Computed values

ordered Sc0.75Ga0.25N (No. 12), tin dopant on a gallium site, sublattice concentration 1/4; r²SCAN+SOC; energy of substitution 1.27 eV
FeRh2Se4 (No. 2), gold dopant on an iron site, sublattice concentration 1/4; r²SCAN-L (remark: doubtful: the moment doesn't fit the electron count, so bands are partly filled on this k-mesh); total magnetization of the cell 3.349 Bohr magnetons; largest on-site spin moment 3.090 Bohr magnetons